Calculated properties

Compound, Symmetry, System, Method, Remark, Emission width at 0 K (hole capture at charge +1) [eV]
rutile SnO2, P42/mnm, "W on Sn's site, net spin 0 μB at charge +2 and 1 μB at charge +1", HISS, such values missed their lab check, 0.52